Calculated properties

cesium titanium oxide (Cs2Ti2O5) in C2/m was studied in the study of doping limits (r²SCAN, against HSE06's band edges), where its Fermi-level limit for hole doping, measured upward from the top of the valence band equals 1.21 eV. Within r2SCAN, zinc cobalt nitride (ZnCo2N2) in C2/m is found to have an atomic volume of 11.6 Å^3/atom. cobalt platinum nitride (Co3PtN) in Cmcm was studied in r2SCAN, where its lowest energy change on exchanging the positions of two dissimilar atoms equals 1.41 eV. Within r2SCAN, tungsten molybdenum beryllium boride (WMo6Be6B8) in P63/m is found to have a net magnetic moment μ of 0.00 μB per atom.